Simulation summary

Formula; Symmetry; Case; Functional; Volume [Å³ per atom]
SbNSe; P21/c, no. 14; -1% biaxial strain in the (001) plane; rev-vdW-DF2; 30.6
B20 chromium monogermanide; P213, no. 198; at 9 GPa; PET-OMat-S (machine-learned potential); 12.9
Mn5Co; Amm2, no. 38; -; DFT-PBEsol; 10.2
PbGa2Te4; Cccm; -; DFT-r2SCAN; 32.8